Simulation summary

CNi2RuSc (P4/mmm) by DFT-r2SCAN => interband ε_2 at 3 eV 16, interband ε_2 at 5 eV 8.9
O6ScSr2Te (R-3) by DFT-r2SCAN => interband ε_2 at 3 eV 1.0, interband ε_2 at 5 eV 0.89
La3AlC3 (Pmma) by r2SCAN+rVV10 => interband ε_2 at 3 eV 6.9, interband ε_2 at 5 eV 5.5
Pd2TiAl (P4/mmm) by DFT-r2SCAN => interband ε_2 at 0.5 eV 56, interband ε_2 at 0.75 eV 43, interband ε_2 at 1 eV 30, interband ε_2 at 1.25 eV 24, interband ε_2 at 1.5 eV 17, interband ε_2 at 2 eV 13
CuPdZr (I4mm) by DFT-r2SCAN => interband ε_2 at 0.5 eV 0.65, interband ε_2 at 0.75 eV 9.5, interband ε_2 at 1 eV 25, interband ε_2 at 1.25 eV 14, interband ε_2 at 1.5 eV 12, interband ε_2 at 2 eV 20
AsSbSc4Te2 (P2/m) by DFT-r2SCAN => interband ε_2 at 0.5 eV 6.0, interband ε_2 at 0.75 eV 7.2, interband ε_2 at 1 eV 8.0, interband ε_2 at 1.25 eV 7.8, interband ε_2 at 1.5 eV 8.6, interband ε_2 at 2 eV 8.4
CuRhTi4 (Cmmm) by DFT-r2SCAN => interband ε_2 at 3 eV 11, interband ε_2 at 5 eV 9.4
TiNbSn (P63/mmc) by DFT-r2SCAN => interband ε_2 at 3 eV 13, interband ε_2 at 5 eV 11
SrPt2InSn (P21/m) by DFT-r2SCAN => interband ε_2 at 3 eV 7.5, interband ε_2 at 5 eV 5.3
Ba2PdZn6 (P-3m1) by DFT-r2SCAN => interband ε_2 at 0.5 eV 74, interband ε_2 at 0.75 eV 45, interband ε_2 at 1 eV 33, interband ε_2 at 1.25 eV 25, interband ε_2 at 1.5 eV 22, interband ε_2 at 2 eV 14
Ga2Pt8Sn (C2/m) by DFT-r2SCAN => interband ε_2 at 0.5 eV 80, interband ε_2 at 0.75 eV 51, interband ε_2 at 1 eV 38, interband ε_2 at 1.25 eV 32, interband ε_2 at 1.5 eV 29, interband ε_2 at 2 eV 20
AsNiZr (P-6m2) by DFT-r2SCAN => interband ε_2 at 0.5 eV 5.9, interband ε_2 at 0.75 eV 7.5, interband ε_2 at 1 eV 13, interband ε_2 at 1.25 eV 19, interband ε_2 at 1.5 eV 22, interband ε_2 at 2 eV 16
Nb3ReW (Cmcm) by DFT-r2SCAN => interband ε_2 at 3 eV 22, interband ε_2 at 5 eV 22
ThAs2 (P4/nmm) by DFT-r2SCAN => interband ε_2 at 0.5 eV 26, interband ε_2 at 0.75 eV 29, interband ε_2 at 1 eV 21, interband ε_2 at 1.25 eV 14, interband ε_2 at 1.5 eV 8.8, interband ε_2 at 2 eV 6.5
MgRhSrZn (R3m) by DFT-r2SCAN => interband ε_2 at 3 eV 5.8, interband ε_2 at 5 eV 2.1
AgBa2Pt (P2_1/m) by DFT-r2SCAN => interband ε_2 at 3 eV 9.3, interband ε_2 at 5 eV 3.8